DFT results

amorphous Ga-Zn mixed oxide with a molar Ga-to-Zn ratio of 5:1, O atom (bonded to 2 Ga and 1 Zn; 3.55 Å from the defect) at an O vacancy holding two H (charge 0; as two H on metals; the missing O was bonded to 3 Ga; nearest metals Ga at 1.7 Å, Ga at 1.9 Å, Ga at 2.1 Å, Zn at 2.9 Å and Ga at 3.0 Å) by DFT-r2SCAN (remark: such values missed their lab check; a learned potential made the glass) => quadrupole coupling C_Q of ¹⁷O 5.40 MHz, field-gradient asymmetry η 0.81
solution equilibrium [Y(H2O)8]^3+ + C10H12N2O8^4- <=> [Y(C10H12N2O8)(H2O)2]^- + 6 H2O (water as solvent), ligand, in any protonation state: ethylenediaminetetraacetate by ωB97M-V/SMD//B3LYP-D4 with 12 explicit outer waters (remark: this method missed its lab check; the method's mean absolute error on like measurements is 2.5 log units) => log10 of the binding constant at 25 °C 35.0, standard Gibbs energy of reaction at 25 °C -199.9 kJ/mol
layered Ruddlesden-Popper perovskite Sr4Hf3O10, (001)-oriented film under -2% biaxial strain, space group P21/c, axes of the ideal Ruddlesden-Popper cell with a ≤ b, single domain, 0 K, constant strain by r2SCAN+rVV10 with PBEsol's Born charges and ε∞ (remark: not checked against measurements; the Ruddlesden-Popper cell can't hold tilts that may lower it) => lowest principal static permittivity 18.2, middle principal static permittivity 26.8, highest principal static permittivity 31.6
Be-doped polar orthorhombic ZrO2 (Pca2₁) with Be on 3.12% of cation sites and charge-compensating vacancies on 1.56% of O sites, (111) film with ε_xx = ε_yy = -2% in the film plane, one Zr31BeO63 SQS supercell, homogeneous reversal via space group Pbcm, O atoms traversing the cation planes by DFT-r2SCAN (remark: not checked against measurements) => switching barrier 128.1 meV per formula unit, energy of the reversed state relative to the start, with the dopants left in place 9.0 meV per formula unit, spontaneous polarization (half the charge switched along c) 72.1 μC/cm²
bare rutile TiO2(110), ordered monolayer of the carboxylic acid C12H24O3 (R-COOH → RCOO* + H*, R = 11-hydroxyundecyl, H* on a surface anion), 5.23 molecules per nm², 2 per cell by rev-vdW-DF2 (remark: not checked against measurements; sensitive to the slab's thickness; not every molecule is bonded to the surface; protons moved, so the layer isn't quite the equation's product) => reaction energy per molecule (from the uncoated surface and the gas, negative if favourable) -2.33 eV, reaction energy per area (from the uncoated surface and the gas, negative if favourable) -12.2 eV/nm²
surface reaction CH3OH(ads) → CH2OH(ads) + H(ads) on Cp-covered Ru(10-15) (1.8 Cp nm⁻²), in-plane cell area 1.69 nm² by harmonic transition-state theory on rev-vdW-DF2 (remark: this method missed its lab check on clean surfaces' barriers; the barrier may be too high, as the path starts above the reactants' lowest state) => log10 of the forward rate constant in s⁻¹ (200 °C) 6.0, log10 of the forward rate constant in s⁻¹ (300 °C) 7.0, log10 of the forward rate constant in s⁻¹ (400 °C) 7.7, log10 of the backward rate constant in s⁻¹ (300 °C, per site at unit coverages) 3.4
F on N's site with added H near the interface of Si3N4 on the polar faces of GaN, 1.2 Å deep in GaN, interface 1, Ga-face (0001) GaN/Si3N4 by DFT-HSE06 (remark: one site in one model; its depth differs with its charge; not checked against measurements) => binding energy (positive if bound) relative to interstitial H 4.9 Å into the GaN (Fermi level at the VBM of GaN) 0.26 eV, binding energy (positive if bound) relative to interstitial H 4.9 Å into the GaN (Fermi level at mid-gap of GaN) 0.26 eV
Al2O3 on Si(001), Al atom (bonded to 5 O at 1.82 to 1.92 Å; 1.9 Å from the defect's centre; 4.9 Å into the amorphous Al2O3 from the interface) at an O vacancy (charge +2; 4.3 Å into the amorphous Al2O3 from the interface) in a stack by PBEsol ΔSCF on HSE06 geometries (remark: atoms' shifts narrowly missed their lab check; one small model of the interface; includes a wider rearrangement of the stack; an unsure alignment; the frozen core made Al's shifts 12% off in test molecules) => core-level Al 2p binding-energy shift (relative to the same atom without the defect) 0.84 eV, initial-state part of the Al 2p shift (relative to the same atom without the defect) 0.82 eV, final-state (screening) part of the Al 2p shift (relative to the same atom without the defect) 0.02 eV